First-principles data

rev-vdW-DF2 gives CCH$_{2}$CH$_{2}$C/Ru(0001) a net Bader charge of the adsorbate of -0.80 e, a work function change upon adsorption at one adsorbate per 1.02 nm² of -0.55 eV and a largest harmonic frequency of the adsorbed species of 2962 cm-1.